{"compound": "Ni_Si at the Σ5 (310)[001] STGB in fluorite-type CoSi2", "system": "GB solute coverage = 1.12 atoms nm⁻²", "method": "r2SCAN", "remark": "a lower structure may exist", "shortest Ni-Si contact [Å]": 2.27, "shortest Ni-Co contact [Å]": 2.41, "Bader charge of the Ni solute [e]": -0.62, "normal expansion relative to the clean grain boundary [Å]": -0.01}